Simulation summary

Q: What does MACE-MPA-0 (machine-learned potential) give for Pt7Co (I4/mmm)?
A: The C44 is 90.34 GPa, the Poisson's ratio (Voigt–Reuss–Hill average) is 0.368, the aggregate compressional wave velocity VP is 4.281 km/s, the transverse acoustic velocity vT in polycrystalline form is 1.954 km/s and the Debye temperature ΘD from the average sound velocity is 264.6 K.

Task: estimate the PET-OMAD-S (machine-learned potential) result for CuHg (P-6m2).
Answer: C44 40.06 GPa, Poisson's ratio (Voigt–Reuss–Hill average) 0.416, aggregate compressional wave velocity VP 3.059 km/s, transverse acoustic velocity vT in polycrystalline form 1.159 km/s and Debye temperature ΘD from the average sound velocity 154.4 K

Task: estimate the PET-OMat-S (machine-learned potential) result for BeHg4Te5 (I-4).
Answer: C44 23.13 GPa, maximum phonon frequency at Γ (simulation cell) 395.4 cm^-1, Poisson's ratio (Voigt–Reuss–Hill average) 0.303, aggregate compressional wave velocity VP 2.831 km/s, transverse acoustic velocity vT in polycrystalline form 1.504 km/s and Debye temperature ΘD from the average sound velocity 155.3 K

Task: estimate the MACE-MPA-0 (machine-learned potential) result for Ni2SrSi2N (I4/mmm).
Answer: C44 41.06 GPa, Poisson's ratio (Voigt–Reuss–Hill average) 0.303, aggregate compressional wave velocity VP 5.292 km/s, transverse acoustic velocity vT in polycrystalline form 2.814 km/s and Debye temperature ΘD from the average sound velocity 379.7 K

Q: What does DFT-PBEsol give for MgHg6S2Se5 (R3m)?
A: The C44 is 12.35 GPa, the Poisson's ratio (Voigt–Reuss–Hill average) is 0.374, the aggregate compressional wave velocity VP is 3.141 km/s, the transverse acoustic velocity vT in polycrystalline form is 1.408 km/s and the Debye temperature ΘD from the average sound velocity is 156.8 K.

Task: estimate the PET-MAD-S 1.6 (machine-learned potential) result for AuLiH2 (R-3m).
Answer: C44 14.07 GPa, Poisson's ratio (Voigt–Reuss–Hill average) 0.296, aggregate compressional wave velocity VP 2.739 km/s, transverse acoustic velocity vT in polycrystalline form 1.475 km/s and Debye temperature ΘD from the average sound velocity 223.0 K

Task: estimate the PET-OMat-S (machine-learned potential) result for PbBaSe2 (P4/mmm).
Answer: C44 13.45 GPa, Poisson's ratio (Voigt–Reuss–Hill average) 0.266, aggregate compressional wave velocity VP 3.305 km/s, transverse acoustic velocity vT in polycrystalline form 1.866 km/s and Debye temperature ΘD from the average sound velocity 191.0 K

Task: estimate the DFT (LDA) result for AlNiP (F-43m).
Answer: C44 79.14 GPa, Poisson's ratio (Voigt–Reuss–Hill average) 0.348, aggregate compressional wave velocity VP 6.781 km/s, transverse acoustic velocity vT in polycrystalline form 3.277 km/s and Debye temperature ΘD from the average sound velocity 465.9 K

Task: estimate the SevenNet-l3i5 (machine-learned potential) result for Al3Pd2Sr (P6/mmm).
Answer: C44 34.37 GPa, Poisson's ratio (Voigt–Reuss–Hill average) 0.351, aggregate compressional wave velocity VP 4.694 km/s, transverse acoustic velocity vT in polycrystalline form 2.248 km/s and Debye temperature ΘD from the average sound velocity 280.2 K

Q: What does MACE-MPA-0 (machine-learned potential) give for ZnHgCd4S6 (P3m1)?
A: The C44 is 13.80 GPa, the Poisson's ratio (Voigt–Reuss–Hill average) is 0.360, the aggregate compressional wave velocity VP is 3.850 km/s, the transverse acoustic velocity vT in polycrystalline form is 1.801 km/s and the Debye temperature ΘD from the average sound velocity is 205.3 K.

Q: What does SevenNet-l3i5 (machine-learned potential) give for Pd4Mo (I4/m)?
A: The C44 is 73.02 GPa, the Poisson's ratio (Voigt–Reuss–Hill average) is 0.376, the aggregate compressional wave velocity VP is 4.566 km/s, the transverse acoustic velocity vT in polycrystalline form is 2.033 km/s and the Debye temperature ΘD from the average sound velocity is 275.9 K.

Task: estimate the PET-MAD-S 1.6 (machine-learned potential) result for In2V3TaC2 (P3m1).
Answer: C44 96.70 GPa, Poisson's ratio (Voigt–Reuss–Hill average) 0.240, aggregate compressional wave velocity VP 5.391 km/s, transverse acoustic velocity vT in polycrystalline form 3.154 km/s and Debye temperature ΘD from the average sound velocity 433.1 K

Task: estimate the DFT-PBEsol result for Mg4SiGe (R-3m).
Answer: C44 45.73 GPa, Poisson's ratio (Voigt–Reuss–Hill average) 0.177, aggregate compressional wave velocity VP 6.698 km/s, transverse acoustic velocity vT in polycrystalline form 4.197 km/s and Debye temperature ΘD from the average sound velocity 496.7 K

Task: estimate the PET-OMAD-S (machine-learned potential) result for Sr4Ca (R-3m).
Answer: C44 7.67 GPa, Poisson's ratio (Voigt–Reuss–Hill average) 0.228, aggregate compressional wave velocity VP 3.051 km/s, transverse acoustic velocity vT in polycrystalline form 1.811 km/s and Debye temperature ΘD from the average sound velocity 163.5 K

Task: estimate the PET-OMat-S (machine-learned potential) result for Cu2CdI4 (P-42m).
Answer: C44 12.87 GPa, Poisson's ratio (Voigt–Reuss–Hill average) 0.302, aggregate compressional wave velocity VP 2.539 km/s, transverse acoustic velocity vT in polycrystalline form 1.353 km/s and Debye temperature ΘD from the average sound velocity 138.5 K

Task: estimate the MACE-MPA-0 (machine-learned potential) result for Al2Ni4TiSc (P4/mmm).
Answer: C44 78.55 GPa, Poisson's ratio (Voigt–Reuss–Hill average) 0.330, aggregate compressional wave velocity VP 5.941 km/s, transverse acoustic velocity vT in polycrystalline form 2.991 km/s and Debye temperature ΘD from the average sound velocity 421.8 K